Calculated properties

Br5CsSn2 (Fmmm), neutral Sn vacancy, periodic cell with 32 atoms | r2SCAN0 | calculated energy gap between occupied and unoccupied states: 2.623 eV
NaCN4H3O (Pmma), 2D sheet, 2 ML | HSE06+D3 | calculated direct band gap: 6.099 eV
Ni6SnSe2 (I4mm), (100) surface, 7.3 Å film | r2SCAN+rVV10 | vacuum work function: 4.69 eV
Br6Ca2Hg (C2/m), 2D sheet, 3 ML | rVV10 | electron affinity: 5.38 eV
Br6K2SnSr (R3), Te replacing Br (site 2 of 2), 8.33% Te-doped | r2SCAN | net magnetic moment of the simulation cell (spin only): 1 μ_B | maximum spin magnetic moment on a single atom: 0.272 μ_B
ClO2SbSr(110) surface (P21/m), 10.5 Å slab | r2SCAN+rVV10 | electron affinity: 2.67 eV
Ca3Cd4 (Immm) | HSE06 | volume per atom: 29.0 Å³ per atom
CoPt8 (I4/mmm) | PBEsol+DMFT | largest screened d-shell local moment in the paramagnetic phase: 1.758 μ_B | largest instantaneous d-shell magnetic moment: 1.985 μ_B
CrPS4 (C2/m), sheet, 2 layers | r2SCAN+rVV10 | energy of cleavage: 0.30 J/m²
Cr4Ga (I4/m) | PBEsol | calculated band-gap energy: 0.00 eV
Cu15Ni (P-6m2), neutral Cu vacancy (site 3 of 5), supercell of 48 atoms, under copper-rich conditions | HSE06 (remark: doubtful: it includes the strain energy of another functional's geometry) | energy of formation: 1.17 eV
rock-salt hafnium carbide, Li replacing Hf, 1 out of 16 | r2SCAN-L | ΔE_sub: 5.78 eV
CsHO(100) surface (Pnma), 11.0 Å slab | r2SCAN+rVV10 | ionization potential: 3.79 eV
Sc5SiSe4 (I4/m), (100) surface, 4.3 Å film | PBEsol | calculated band-gap energy: 0.00 eV
Ba2BiCu2S5(010) surface (C2/m), 6.0 Å slab | r2SCAN+D3(BJ)-ATM | surface energy per unit area: 0.78 J/m²
rubidium uranate(100) surface (I4/mmm), 4.3 Å slab | r2SCAN | calculated direct band gap: 2.182 eV
AgCoH6K2 (P-3m1) | r2SCAN | electron band mass: 0.78 m_e
S4Ta (C2/c), I replacing S (site 4 of 4), 1 out of 32 | PET-OMat-S+D3(BJ) (machine-learned potential) | ΔE_sub: -0.05 eV
HfN7NbZr5 (R3m), neutral Zr vacancy (site 1 of 5), 42-atom supercell, referenced to the pure elements | HSE06 (remark: doubtful: it includes the strain energy of another functional's geometry) | energy of formation: 2.21 eV
MoPt2Si3 (Pmc21), Ir replacing Pt (10-fold site), 1 out of 8 | optPBE-vdW | near-Fermi-level density of states (DOS, window half-width ≈ 0.4 eV): 0.202 states/eV per atom
Ti4Nb3 (I4/mmm), (110) surface, 11.5 Å film | PBEsol | vacuum work function: 4.57 eV
BaF6Re(11-20) surface (R-3m), 11.2 Å slab | HSE06 | electron affinity: 3.33 eV
Fe3Ir8 (C2/m) | PBEsol+DMFT | largest screened d-shell local moment in the paramagnetic phase: 1.173 μ_B | largest instantaneous d-shell magnetic moment: 2.150 μ_B | quasiparticle mass renormalization: 1.798
AlPdSr2(11-20) surface (R3m), 13.1 Å slab | r2SCAN | average distance from each atom to its closest neighbor: 2.840 Å | slab thickness between the outermost nuclei: 10.87 Å | minimum nearest-neighbour distance: 2.412 Å
Hf3Se10Zr2 (C2/m), 2D sheet, 2 ML | r2SCAN+D3(BJ) | calculated band-gap energy: 0.80 eV
Ba3Cl2O5Tm2 (I4/mmm) | r2SCANh (remark: doubtful) | calculated largest gap near EF: 4.182 eV
HgTe3Zn2 (I-4m2) | PET-MAD-S 1.6 (machine-learned potential) | elastic constant C44: 27.74 GPa | Poisson's ratio (Hill): 0.304 | polycrystalline longitudinal sound velocity: 3.334 km/s | vt (polycrystal): 1.770 km/s | Debye temperature from elastic wave velocities: 188.1 K
AgRuScY(110) surface (P4mm), 7.0 Å slab | HSE12s+SOC | near-Fermi-level density of states (DOS, window half-width ≈ 0.2 eV): 0.651 states/eV per atom
Sc2TiGa9 (P4/mmm) | LDA | near-Fermi-level density of states (DOS, window half-width ≈ 0.4 eV): 0.411 states/eV per atom
rutile GeO2 (P42/mnm), Li substituting for Ge, 1 in 8 | MACE-MPA-0 (machine-learned potential) | ΔE_sub: 4.94 eV
AlO6Pb2Ta (R-3), Ge replacing Al, 1 out of 4 | vdW-DF-cx (remark: doubtful: it includes the strain energy of another functional's geometry) | ΔE_sub: 5.67 eV
LaMg4Zn (Pmma), neutral antisite Mg on the Zn sublattice, 24-atom supercell, referenced to the pure elements | r2SCAN | energy of formation: 0.85 eV